Calculated properties

r²SCAN gives Ga on Zn's site in MgZn3Se4 (P-43m) (an ordered alloy) a distance from the Ga atom to its nearest neighbour, Se (charge +1) of 2.43 Å and a displacement of the Ga atom from the lattice site (charge +1) of 0.02 Å.